Calculated properties

Compound & Symmetry & Case & Theory & Remark & Result \\
\hline
Hf2ZrGeO8 & I-42m & holes & r²SCAN + spin-orbit coupling & - & thermopower at 900 K for a doping level of 1e+18 cm⁻³ 858 μV/K; thermopower at 900 K for a doping level of 1e+19 cm⁻³ 660 μV/K; thermopower at 900 K for a doping level of 1e+20 cm⁻³ 462 μV/K; thermopower at 900 K for a doping level of 1e+21 cm⁻³ 265 μV/K \\
Nowotny–Juza LiMgAs & - & holes in the valence band & HSE06 + spin-orbit coupling & - & thermopower at 900 K for a doping level of 1e+18 cm⁻³ 698 μV/K; thermopower at 900 K for a doping level of 1e+19 cm⁻³ 501 μV/K; thermopower at 900 K for a doping level of 1e+20 cm⁻³ 308 μV/K; thermopower at 900 K for a doping level of 1e+21 cm⁻³ 145 μV/K \\
glaserite-type K$_{1.5}$Na$_{0.5}$CrO$_{4}$ & - & holes in the valence band & r²SCAN + spin-orbit coupling & The holes are so heavy that they may hop rather than move in bands, which the calculation assumes & thermopower at 900 K for a doping level of 1e+18 cm⁻³ 894 μV/K; thermopower at 900 K for a doping level of 1e+19 cm⁻³ 695 μV/K; thermopower at 900 K for a doping level of 1e+20 cm⁻³ 497 μV/K; thermopower at 900 K for a doping level of 1e+21 cm⁻³ 298 μV/K \\
MoO$_{3}$ & Pc, No. 7 & CB electrons & HSE06 + spin-orbit coupling & - & thermopower at 900 K for a doping level of 1e+18 cm⁻³ -784 μV/K; thermopower at 900 K for a doping level of 1e+19 cm⁻³ -586 μV/K; thermopower at 900 K for a doping level of 1e+20 cm⁻³ -388 μV/K; thermopower at 900 K for a doping level of 1e+21 cm⁻³ -198 μV/K \\
Sr$_{2}$Bi$_{2}$O$_{2}$Se$_{3}$ & C2/m, No. 12 & holes in the valence band & HSE06 + spin-orbit coupling & - & thermopower at 900 K for a doping level of 1e+18 cm⁻³ 618 μV/K; thermopower at 900 K for a doping level of 1e+19 cm⁻³ 424 μV/K; thermopower at 900 K for a doping level of 1e+20 cm⁻³ 239 μV/K; thermopower at 900 K for a doping level of 1e+21 cm⁻³ 87 μV/K \\
BiMgO(AsO$_{4}$) & P$\bar{1}$, No. 2 & holes in the valence band & HSE06 + spin-orbit coupling & - & thermopower at 900 K for a doping level of 1e+18 cm⁻³ 758 μV/K; thermopower at 900 K for a doping level of 1e+19 cm⁻³ 560 μV/K; thermopower at 900 K for a doping level of 1e+20 cm⁻³ 362 μV/K; thermopower at 900 K for a doping level of 1e+21 cm⁻³ 165 μV/K \\
Cs2HgO2 & I4/mmm & electrons & r²SCAN + spin-orbit coupling & - & thermopower at 900 K for a doping level of 1e+18 cm⁻³ -788 μV/K; thermopower at 900 K for a doping level of 1e+19 cm⁻³ -589 μV/K; thermopower at 900 K for a doping level of 1e+20 cm⁻³ -392 μV/K; thermopower at 900 K for a doping level of 1e+21 cm⁻³ -200 μV/K \\
SrZn2N2 & P-3m1 & electrons & HSE06 + spin-orbit coupling & - & thermopower at 900 K for a doping level of 1e+18 cm⁻³ -410 μV/K; thermopower at 900 K for a doping level of 1e+19 cm⁻³ -221 μV/K; thermopower at 900 K for a doping level of 1e+20 cm⁻³ -80 μV/K \\
SiAsS$_{3}$ & C2/m, No. 12 & CB electrons & r²SCAN + spin-orbit coupling & - & thermopower at 900 K for a doping level of 1e+18 cm⁻³ -758 μV/K; thermopower at 900 K for a doping level of 1e+19 cm⁻³ -560 μV/K; thermopower at 900 K for a doping level of 1e+20 cm⁻³ -364 μV/K; thermopower at 900 K for a doping level of 1e+21 cm⁻³ -188 μV/K \\
AgZn$_{2}$BO$_{4}$ & I$\bar{4}$2m, No. 121 & holes in the valence band & HSE06 + spin-orbit coupling & - & thermopower at 900 K for a doping level of 1e+18 cm⁻³ 810 μV/K; thermopower at 900 K for a doping level of 1e+19 cm⁻³ 612 μV/K; thermopower at 900 K for a doping level of 1e+20 cm⁻³ 414 μV/K; thermopower at 900 K for a doping level of 1e+21 cm⁻³ 219 μV/K \\
SrSn$_{2}$As$_{2}$ & R$\bar{3}$m, No. 166 & holes in the valence band & r²SCAN + spin-orbit coupling & The undoped crystal's own electrons and holes change the coefficient by 10 μV/K or more up to 10¹⁹ per cm³ at 300 K, up to 10²⁰ at 600 K and up to 10²⁰ at 900 K, and the second set's often at heavier doping and lower temperature too. Those values, of which some even have their sign reversed, hang on the gap, and on giving electrons and holes the same relaxation time. r2SCAN usually makes a gap too narrow. HSE06 gives these bands a gap of 0.03 eV & thermopower at 900 K for a doping level of 1e+18 cm⁻³ -69 μV/K; thermopower at 900 K for a doping level of 1e+19 cm⁻³ -53 μV/K; thermopower at 900 K for a doping level of 1e+20 cm⁻³ 82 μV/K \\
MgZn3Te4 & I-42m & holes & HSE06 + spin-orbit coupling & - & thermopower at 900 K for a doping level of 1e+18 cm⁻³ 627 μV/K; thermopower at 900 K for a doping level of 1e+19 cm⁻³ 430 μV/K; thermopower at 900 K for a doping level of 1e+20 cm⁻³ 239 μV/K; thermopower at 900 K for a doping level of 1e+21 cm⁻³ 92 μV/K \\
rock-salt KH & - & CB electrons & HSE06 + spin-orbit coupling & - & thermopower at 900 K for a doping level of 1e+18 cm⁻³ -679 μV/K; thermopower at 900 K for a doping level of 1e+19 cm⁻³ -481 μV/K; thermopower at 900 K for a doping level of 1e+20 cm⁻³ -286 μV/K; thermopower at 900 K for a doping level of 1e+21 cm⁻³ -115 μV/K \\
MgCd2Se2S & Cmc21 & electrons & r²SCAN + spin-orbit coupling & - & thermopower at 900 K for a doping level of 1e+18 cm⁻³ -420 μV/K; thermopower at 900 K for a doping level of 1e+19 cm⁻³ -229 μV/K; thermopower at 900 K for a doping level of 1e+20 cm⁻³ -83 μV/K \\
Bi6HfO8(PO4)2 & C2 & holes & HSE06 + spin-orbit coupling & - & thermopower at 900 K for a doping level of 1e+18 cm⁻³ 799 μV/K; thermopower at 900 K for a doping level of 1e+19 cm⁻³ 601 μV/K; thermopower at 900 K for a doping level of 1e+20 cm⁻³ 403 μV/K; thermopower at 900 K for a doping level of 1e+21 cm⁻³ 207 μV/K \\
SrBi$_{2}$O$_{4}$ & C2/m, No. 12 & holes in the valence band & HSE06 + spin-orbit coupling & - & thermopower at 900 K for a doping level of 1e+18 cm⁻³ 789 μV/K; thermopower at 900 K for a doping level of 1e+19 cm⁻³ 590 μV/K; thermopower at 900 K for a doping level of 1e+20 cm⁻³ 392 μV/K; thermopower at 900 K for a doping level of 1e+21 cm⁻³ 194 μV/K \\